DFT results

## GaInSb2 at −1.5% strain
HSE with spin-orbit coupling, exact exchange interpolated by composition results
height of the lowest X or L conduction-band minimum: 0.254 eV

## Ga₄AsSb₃ structure under an imposed strain of +1.8%
HSE with spin-orbit coupling, exact exchange interpolated by composition results
height of the lowest X or L conduction-band minimum: -0.152 eV

## GaIn₃As₃P structure under an imposed strain of −1%
HSE with spin-orbit coupling, exact exchange interpolated by composition results
height of the lowest X or L conduction-band minimum: 0.483 eV

## AlIn₃Sb₄ structure under an imposed strain of +1%
HSE with spin-orbit coupling, exact exchange interpolated by composition results
height of the lowest X or L conduction-band minimum: 0.398 eV

## Ga₂In₂As₃Sb structure under an imposed strain of −1%
HSE with spin-orbit coupling, exact exchange interpolated by composition results
height of the lowest X or L conduction-band minimum: 0.490 eV

## In₂PSb structure under an imposed strain of −2%
HSE with spin-orbit coupling, exact exchange interpolated by composition results
height of the lowest X or L conduction-band minimum: 0.560 eV

## In₂AsP structure under an imposed strain of +0.6%
HSE with spin-orbit coupling, exact exchange interpolated by composition results
height of the lowest X or L conduction-band minimum: 0.998 eV